low-density non-crystalline InGaZnO4 (mass density 5.24 g/cm³), Ga atom (neighbours O at 1.84, 1.88 and 1.88 Å; H at 1.63 Å; nearest metal In at 3.01 Å; 1.62 Å from the defect) at an O vacancy holding two H (charge +2; as one H on metal and a hydroxyl; the missing O was bonded to 1 In, 1 Ga and 1 Zn; nearest metals Ga at 1.6 Å, Zn at 2.0 Å, Zn at 3.0 Å, In at 3.0 Å and In at 3.6 Å) by r²SCAN (remark: such values missed their lab check; a learned potential made the glass) → ⁷¹Ga quadrupole coupling C_Q (eQV_zz/h) 9.6 MHz, EFG asymmetry parameter η 0.81